Calculated properties

Formula	Space group	Case	Method	Remark	Result
CoCp(CO)2/SiH4/H2 thermal ALD process for CoSi2 on Co/Si-terminated CoSi2(110)	-	doses: 10 Pa for 2 s then 100 Pa for 10 s then 100 Pa for 10 s, with 5 s purges	a mean-field microkinetic model on r2SCAN+rVV10//rev-vdW-DF2 (worse than guessing on published processes)	this model missed its lab check; the precursor already loosens a ligand as it lands; the model has no sink for the precursor's carbon, so any that stays limits growth; no growth of CoSi2; that may be false, as this functional puts deposition too far uphill	net Co deposition per ALD cycle at 100 °C 0.00 atoms/nm²; net Si deposition per ALD cycle at 100 °C 0.00 atoms/nm²; net Co deposition per ALD cycle at 200 °C 0.00 atoms/nm²; net Si deposition per ALD cycle at 200 °C 0.00 atoms/nm²
free-standing (111) slab of polar orthorhombic (Pca21) ZrO2 with 5 cation layers	-	polar axis ∥ c, 1 (3 O → 2 N)/46 Å² per face	r2SCAN+rVV10	not checked against measurements; the k-mesh can miss a band edge	ionisation energy of the positively polarised face 4.96 eV; electron affinity χ of the positively poled surface 2.08 eV; EA (negative polar face) 3.14 eV; computed electronic band gap (counting any surface states) 2.9 eV
Ga2O3 in the amorphous state	-	O atom (neighbours Ga at 1.89 Å (which has 4 O), Ga at 1.93 Å (4 O), Ga at 1.98 Å (4 O); 2.02 Å from the defect) at an O vacancy (charge +2; the missing O was bonded to 3 Ga; nearest metals Ga at 2.3 Å, Ga at 2.3 Å, Ga at 2.5 Å, Ga at 3.1 Å and Ga at 3.1 Å)	r2SCAN ΔSCF	not checked against measurements; a learned potential made the glass; without the cell's charged background, about 0.2 eV higher per unit of positive charge	ΔBE(O 1s) relative to the O mean in the defect-free film 0.52 eV
Ir(111) (clean surface)	-	Ge atom (bonded to 4 Cl, and to Ir of the surface) of intact adsorbed GeCl4, surface concentration Γ = 0.98 nm⁻²	RPBE ΔSCF on r2SCAN+rVV10 geometries	not checked against measurements; partly dissociated, with a bond stretched by over 18%; a 3p hole stands in for the 3d one; at best metastable, as a reacted form is lower	E_B(Ge 3d5/2) + Φ(adsorbate-free surface) − E_B(Ge 3d5/2 of Ge bonded to 4 Cl in gas-phase GeCl4) -3.64 eV
gaseous La(OMe)2	-	name: dimethoxolanthanum	binary-encounter-Bethe (BEB) theory on G0W0 levels//ωB97X-D3(BJ)	not checked against measurements	total electron ionization cross section at 8 eV 1.84 Å²; total electron ionization cross section at 10 eV 2.73 Å²; total electron ionization cross section at 12 eV 4.07 Å²; total electron ionization cross section at 15 eV 5.82 Å²; total electron ionization cross section at 20 eV 9.04 Å²; total electron ionization cross section at 30 eV 13.2 Å²
IrAl	Pm-3m, #221	freestanding 0.43-nm-thick (111)-oriented thin film, thickness 5 atomic layers, two Al-terminated surfaces, T = 300 K, I ∥ [10-1]	PBEsol on rescaled r2SCAN geometries	not checked against measurements	ballistic conductance normalised to width 3.64 G₀/nm; area-specific ballistic conductance G_bal/A 0.653 ×10¹⁵ S/m²; Sharvin conductance per unit area relative to the bulk value 2.04; (σ/τ)/(σ/τ)_bulk at equal constant τ 0.976
isolated Co adatom on Al(111) with 25% Cu in the top layer	-	-	r2SCAN+rVV10	this method missed its lab check on metal adatoms; a lower site may have been missed; the adatom is metastable, as it's lower once it enters or rearranges the surface; functionals disagree on its spin; the added element's arrangement is assumed	E_b of the adatom relative to the free atom (negative = bound) -3.005 eV
perovskite SrZrO3:In,Ta (1 In_Zr + 1 Ta_Zr per 8 f.u.)	-	lowest-energy arrangement identified, zero stress, space group P-1	r2SCAN+rVV10	not checked against measurements	computed electronic band gap 3.6 eV
aqueous cleavage of the Ge-Ge bond of GeH(OH)2-GeH3 (a cluster model of germanium) by HF with H3O⁺	-	microsolvated by 3 additional H2O, c(preassociated etchant) = 1 mol/L, associative path	B3LYP-D4/C-PCM	this method missed its lab check; ωB97M-V's barriers for Ge and SiGe are far above those from measured etch rates	Gibbs free energy rise ΔG (25 °C, between the two barrier-defining points of ωB97M-V) 167.0 kJ/mol
step HCOOH* → CHOH* + O* on p-cymene-precovered Ru(0001) (0.6 p-cymene/nm²)	-	1.59 nm² cell, cymene: p-cymene	harmonic transition-state theory on RPBE//rev-vdW-DF2	an adsorbed state may be short-lived	log10 of the backward rate constant in site⁻¹ s⁻¹ at 300 °C and unit coverages 4.7
reaction Si3H8* → SiH3SiH2* + SiH3* on Ni/Si-terminated NiSi(111) precovered with 1.9 dmap per nm²	-	1.54 nm² cell, dmap: 1-dimethylamino-2-propoxide	r2SCAN+rVV10//rev-vdW-DF2	the same calculation in rev-vdW-DF2 missed its lab check on clean surfaces' barriers; the layer has a lower arrangement that the search missed; getting through the layer probably has a higher barrier; only an estimate, as no saddle converged; the clean surface's cell may differ in width	ΔE_TS relative to the clean surface (gas-phase reference for both) 0.10 eV
TS2 (Al–O bond cleavage, Al2O3 model cluster AlCl2(H2O)-OAl(OH)2(H2O), aqueous F⁻ etchant)	-	3 further explicit waters, etchant at 1 mol/L, a path on which the metal first binds the new group; at this point: Al-O breaks	B3LYP-D4/C-PCM	-	Al–O distance to the leaving group 2.723 Å; magnitude of the imaginary frequency ν‡ 89 cm⁻¹
α-cristobalite SiO2(101) slab with 4.9 single Si–OH groups per square nanometer of surface	-	reaction B-O-H* + TiCl4 → B-O-TiCl3* + HCl (next cycle's ligand exchange; following O-H* + BCl3 → O-BCl2* + HCl and then O-BCl2* + H2O → O-BCl(OH)* + HCl and then O-BCl(OH)* + H2O → O-B(OH)2* + HCl; the grafted B is bonded to one O of the surface), 1.63 nm² surface cell	r2SCAN+rVV10	-	E_HOMO − E_vac of the slab before the reaction step -8.05 eV; slab ε_LUMO referenced to the vacuum level (before reaction) -1.42 eV; change in the supercell dipole moment along the outward surface normal from the pre-reaction surface to the TS -0.41 e Å
N_O near the SiO2/GaN polar-face interfaces	-	2.6 Å inside the a-SiO2 layer, measured from interface 2 with the N-face (000-1) of GaN, site bonded to 2 Si atoms	TASK	one site in one model; includes a wider rearrangement of the stack; not converged with the cell's size; the same calculation in HSE06 missed its lab check	trap energy E_T − E_V for the +3/+2 transition, with respect to the GaN valence band 0.22 eV; trap energy E_T − E_V for the +2/+1 transition, with respect to the GaN valence band 0.10 eV
Ca/Ti co-doped zinc-blende Al0.67Sc0.33N (2.08% Ca and 2.08% Ti, as fractions of cation sites)	-	no applied stress, one SQS realization with cell contents Al30Sc16TiCaN48	r2SCAN+rVV10	not checked against measurements	total energy relative to the wurtzite structure 118.7 meV per formula unit
NbSi2	P6222, #180	freestanding 1.62-nm-thick (10-10)-oriented thin film, 23 atomic layers, symmetric Si termination, as-cut d_12 = 0.66 Å to the subsurface Si layer	r²SCAN	not checked against measurements	energy per atom relative to the bulk crystal at 0 K (excess atoms referenced to diamond-structure Si) 0.223 eV/atom; excess energy normalized by nominal surface area (T = 0 K, extra atoms referred to diamond-phase Si) 1.97 J/m^2
an extra Al atom in amorphous La2Hf2O7	-	charge +3, mean over cells	r2SCAN+rVV10 on r2SCAN geometries	not checked against measurements; a learned potential made the glass; a lower path may be missing	diffusion barrier for 10 Å of travel starting at the global-minimum site 3.12 eV
SiH3SiH2* on Si-terminated tetragonal WSi2(112) with F* preadsorbed at 16.9 nm⁻²	-	1.24 nm² surface supercell	rev-vdW-DF2	the surface itself rearranges; the layer rearranges into a lower form than its reference; may include a further rebuilding of the surface	minimum Si-Si bond length between adsorbate and surface 2.42 Å; longest Si-H bond length in the adsorbate 1.50 Å; adsorbate Si–Si bond length 2.35 Å
first transition state in the aqueous cleavage of the Si-C bond of Si(CH3)(OH)2-CH3 (a cluster model of a low-k organosilicate) by water	-	3 further explicit waters, in pure water, dissociative path; at this point: Si-C breaks and 3 H transfers	ωB97M-V/SMD//B3LYP-D4	-	Si-C Wiberg bond order (bond to the leaving group) 0.44; IAO partial charge of the central Si 1.73 e; leaving-carbon IAO charge -0.92 e
unpassivated germanium (100) in the p(2×2) tilted-dimer structure	-	O atom (in CH3O; bonded to C, and to Ge of the surface) of the adsorbed product of the step MeOH → OMe* + H* (MeOH dissociates at a bond to H), surface concentration Γ = 0.78 nm⁻²	r2SCAN ΔSCF on r2SCAN+rVV10 geometries	the product may have lower forms	O 1s core ionization energy (relative to the vacuum level of the surface with no adsorbate, calibrated using one experimental peak) 535.80 eV
aqueous cleavage of the Ge-Ge bond of Ge(GeH3)2(OH)-GeH3 (a cluster model of germanium) by HF with H3O⁺	-	microsolvated by 3 additional H2O, c(preassociated etchant) = 1 mol/L, associative path	ωB97M-V/SMD//B3LYP-D4	this method missed its lab check	relative Gibbs energy of the pre-reactive complex (25 °C, separated reactants as zero) 7.5 kJ/mol; Gibbs free energy of the first intermediate (adduct) relative to the separated reactants at 25 °C -1.9 kJ/mol; G(TS2) − G(separated reactants) for the Ge–Ge bond-breaking step at 25 °C 145.1 kJ/mol; free energy of intermediate 2, with the bond cleaved and a new group on the centre, relative to the isolated reactants at 25 °C 133.1 kJ/mol; relative free energy of TS3 (2 H transfers, 25 °C, isolated reactants = 0) 138.5 kJ/mol; relative free energy of the product complex (PC) at 25 °C, with the sum of the isolated reactants set to zero -4.3 kJ/mol
baddeleyite-type HfO2	-	Hf-site Al neighboring Hf-site Nb, global-minimum configuration found for each charge state	HSE06	the pair may not be bound; not checked against measurements	charge-state -2 relaxation volume, Fermi level pinned to the valence band edge -2.1 Å3; V_rel (q = -2, E_F = CBM) -2.3 Å3
the reaction AlH2(CH2CHCH2)* → AlH2* + CH2CHCH2* on Al-terminated NiAl(100)	-	-	optB88-vdW//rev-vdW-DF2	this method puts whole depositions too far uphill	reaction energy E_rxn, non-interacting separate adsorbates -0.54 eV
Ho-doped polar orthorhombic HfO2 (Pca2₁) with Ho on 18.8% of cation sites and charge-compensating vacancies on 4.69% of O sites	-	no applied stress, one SQS realization with cell contents Hf26Ho6O61	HSE06 on r2SCAN+rVV10 geometries	not checked against measurements; the polar phase is strongly distorted; 4f levels left out	computed electronic band gap (counting any defect levels) 5.5 eV